DFT results

r²SCAN gives trigonal ZrSi5C3Ge3 (space group P3m1) an electronic DOS in a window of about ±0.4 eV centered on the Fermi energy of 0.217 states/eV per atom.